At the r2SCAN+rVV10//rev-vdW-DF2 level, the reaction Si2H6* → SiH3SiH2* + H* on Ru(10-15) precovered with 5.9 Si per nm² (1.35 nm² cell) (remark: the same calculation in rev-vdW-DF2 missed its lab check on clean surfaces' barriers) shows a transition-state energy relative to the gas-phase reactant of -3.80 eV.